DFT results

Q: What does DFT-PBE give for LiGaTe2 [R3m]?
A: The average volume per atom is 30.6 Å^3/atom.

Task: estimate the DFT-PBE result for the (010) surface of Sn2GeSeTe2 [P21/m] (4.3 Å film).
Answer: ionization energy 4.66 eV

Q: What does DFT-r2SCAN give for NiAuAg6In4 [Cm]?
A: The heat of formation is -0.04 eV/atom.

Q: What does DFT-r2SCAN give for Sb replacing S (Sb_S) (site 4 of 5) in ordered BaSe0.75S1.25 [P1] (site fraction 1/15)?
A: The energy of substitution is 1.84 eV.